Task: estimate the HSE result for tetragonal RuAl5 intermetallic (space group I4/mcm) (same cell size and shape as CoAl5).
Answer: calculated band gap 0.00 eV

Q: What does r²SCAN give for wurtzite AlN (space group P63mc) (+0.75% shear strain between [0001] and [1-100])?
A: The softest optical mode frequency at q = 0 (negative if unstable) is 249.8 cm-1, the average κ_L at 300 K is 335.1 W/m·K, the basal-plane (⊥ c) lattice thermal conductivity at T = 300 K is 349.2 W/m·K, the c-axis lattice thermal conductivity at 300 K is 307.0 W/m·K and the average κ_L at 300 K (isotopically pure) is 335.5 W/m·K.
Experiment gives unstrained AlN (P63mc) a thermal conductivity of 285 W/(m K) (300 K), a thermal conductivity of 170 W/(m K) (packaging ceramic) and a thermal conductivity of 180 W/(m K) (substrate ceramic).

Task: estimate the PET-OMat-S (machine-learned potential) result for rhombohedral SrNiMn2 intermetallic (space group R3m) (remark: not the ground state).
Answer: ΔE_f 0.28 eV atom⁻¹

Q: What does SevenNet-l3i5 (machine-learned potential) give for rhombohedral CaHOF (space group R3m) (-0.8% equibiaxial strain in (0001)) (remark: without LO-TO splitting)?
A: The highest Γ-point phonon frequency is 3524 cm-1.

Task: estimate the GGA-PBEsol result for zincblende magnesium sulphide.
Answer: total-energy difference E − E_P42/mnm -19.93 meV atom⁻¹

Q: What does PET-MAD-S 1.6+D3(BJ) (machine-learned potential) give for BTeF (space group Amm2)?
A: The softest optical mode frequency at q = 0 (negative if unstable) is 53.53 cm-1.

Q: What does HSE give for cubic MgYZnGa intermetallic (space group F-43m) (same cell size and shape as MgYAuGa)?
A: The calculated band gap is 0.00 eV.

Task: estimate the GAM result for rhombohedral rubidium mercury phosphide Rb4HgP2 (space group R-3m).
Answer: m_e* 0.27 mₑ

Q: What does vdW-DF give for tetragonal ordered AgGa0.5Al0.5O2 (space group I-4) (remark: doubtful)?
A: The reciprocal of the direction-averaged inverse hole effective mass is 2.702 mₑ.

Q: What does SevenNet-l3i5 (machine-learned potential) give for hexagonal NbHf3C2N2 (space group P-6m2) (remark: without LO-TO splitting)?
A: The highest Γ-point phonon frequency is 683 cm-1.

Q: What does GGA-PBEsol give for triclinic cesium mercury zirconium sulfide Cs2Hg3Zr2S8 (space group P-1)?
A: The atomic volume is 28.5 Å^3/atom.

Q: What does MS2 give for tetragonal scandium platinum oxide Sc2PtO2 (space group I4/mmm)?
A: The calculated band gap is 0.00 eV.

Task: estimate the DFT-LDA result for tetragonal Ti3In intermetallic (space group P4/mmm).
Answer: DOS within ~0.2 eV of E_F 1.639 states/eV per atom and average band velocity magnitude at E_F 1.979 10⁵ m/s

Task: estimate the GGA-PBEsol result for Al2PAs (space group P-4m2) (-3% biaxial strain in the (110) plane).
Answer: atomic volume 20.9 Å^3/atom

Task: estimate the r²SCAN result for trigonal zinc cadmium selenide ZnCd2Se3 (space group P3m1) (-2% [0001] uniaxial strain).
Answer: atomic volume 26.5 Å^3/atom

Q: What does MACE-MPA-0 (machine-learned potential) give for tetragonal cobalt palladium copper nitride CoPdCu2N (space group P4/mmm)?
A: The softest optical mode frequency at q = 0 (negative if unstable) is 70.66 cm-1.

Q: What does GGA-PBEsol give for trigonal BeCd2S2Te (space group P3m1)?
A: The softest optical mode frequency at q = 0 (negative if unstable) is 32.03 cm-1.

Task: estimate the r²SCAN+rVV10 result for tetragonal FeBa2O2F2 (space group I4/mmm).
Answer: atomic volume 17.0 Å^3/atom

Task: estimate the PBEsol+DMFT result for MgNbAl4 (space group F-43m).
Answer: largest long-lived d-shell local moment in the paramagnetic state 0.413 Bohr magnetons, largest equal-time local magnetic moment of any d shell 1.842 Bohr magnetons and ratio of the quasiparticle effective mass to the band mass 1.193

Task: estimate the GGA-PBEsol result for AuZn2Ga (space group P4/mmm).
Answer: atomic volume 15.6 Å^3/atom

Task: estimate the PET-OMAD-S (machine-learned potential) result for orthorhombic Ga2InSb2As (space group Imm2).
Answer: G_H 25.51 GPa, Young's modulus (Voigt–Reuss–Hill average) 65.37 GPa, VRH Poisson's ratio 0.281, empirical Vickers hardness estimate 3.852 GPa, longitudinal acoustic velocity (polycrystalline average) 3.871 km/s and aggregate shear-wave velocity V_S 2.135 km/s

Q: What does GGA-PBEsol give for monoclinic strontium scandium telluride SrScTe3 (space group C2/m) (remark: doubtful)?
A: The average electronic part of the relative permittivity is 10.29 and the orientationally averaged refractive index in the long-wavelength limit is 3.208.

Q: What does GGA-PBEsol give for HfTi4Mn (space group C2/m) (-3.6% biaxial strain in the (001) plane)?
A: The atomic volume is 15.4 Å^3/atom.

Q: What does r²SCAN give for monoclinic lutetium orthoniobate (space group C2/m)?
A: The static k value is 43.3.
Measurements on LuNbO4 (C2/c) find a static permittivity of 17.4 (ceramic, microwave frequency (GHz)).